We ran r²SCAN on BaO$_6$SrZr$_2$ [No. 123] (uniaxial strain ∥ [100]: +0.75%) and found that its strain energy per atom is 0.672 meV per atom and its σ$_{uniaxial}$ (tensile > 0) is 2.157 GPa.
When ordered NbAs$_{0.75}$P$_{0.25}$ [No. 5] (-0.8% biaxial strain parallel to (010)) is calculated with PBEsol, the strain energy per atom is 2.444 meV per atom and the average in-plane stress (tensile positive) is -2.818 GPa.
When Se$_2$TaTe$_2$W [No. 156] (under biaxial strain of +1.5% in the (0001) plane, other dimensions fixed) is calculated with LDA (remark: doubtful), the average DOS within approximately ±0.4 eV of the Fermi level is 0.450 states/eV per atom.
We ran LDA on ordered SnSe$_{0.5}$Te$_{0.5}$ [No. 166] and found that its Hill-averaged shear modulus G$_H$ is 32.96 GPa, its Young's modulus (Voigt–Reuss–Hill average) is 82.44 GPa, its elastic stiffness coefficient c$_{11}$ is 98.45 GPa, its elastic stiffness coefficient c$_{12}$ is 26.05 GPa, its elastic stiffness coefficient c$_{13}$ is 42.29 GPa and its elastic stiffness coefficient c$_{33}$ is 77.86 GPa.